First-principles data

Formula; Symmetry; Case; Theory; Remark; Result
Sc₃AsTe(100) slab; No. 11; 12.8 Å thick film; HSE06 hybrid DFT; -; D(E) averaged from about 0.2 eV below to about 0.2 eV above EF 0.562 states/eV per atom
NpIr2Si2; P4/nmm; (100) surface, 6.1 Å film; DFT (PBEsol); not the ground state; "D(E) averaged from about 0.2 eV below to about 0.2 eV above EF 1.921 states/eV per atom; spin polarization around the Fermi energy 69.34 %; largest local magnetic moment (spin contribution) 3.681 μ_B"
NbTa₄Ti₂; No. 2; -; HSE12s; -; D(E) averaged from about 0.2 eV below to about 0.2 eV above EF 1.059 states/eV per atom
Ba2Si; Pnma; (010) surface, 7.9 Å film; r2SCAN meta-GGA; -; electron affinity χ 2.02 eV
ReCs₃O₅; No. 63; neutral O vacancy (site 2 of 3), 36-atom simulation cell, with respect to the elemental phases; DFT (PBEsol); -; energy of formation 3.35 eV
Ga₆N₂P₃As; No. 8; -; r2SCAN meta-GGA; -; formation enthalpy -0.37 eV/atom
B3AlNAsP2; Pm; -; DFT (PBEsol); -; formation enthalpy -0.34 eV/atom
Sr2AlNbO6; Fm-3m; Ir substituting for Nb, 1 in 4; r2SCAN meta-GGA; -; energy of substitution 8.75 eV